First-principles data

Calculations on the (001) face of CoS2 (space group Pa-3, no. 205) (t_film = 5.4 Å) with HSEsol yield a magnetic moment of 0.33 μ_B/atom.
With r2SCAN, we obtain for the (100) face of RuCoSi2 (space group P2_1, no. 4) (t_film = 9.1 Å) a magnetic moment of 0.07 μ_B/atom.